rock-salt MgO with 1 Zn for Mg in 16 formula units (stress-free) was studied in PBEsol (remark: not checked against measurements), where its energy relative to 0.937 rock-salt MgO + 0.063 wurtzite ZnO equals 11.1 meV per formula unit.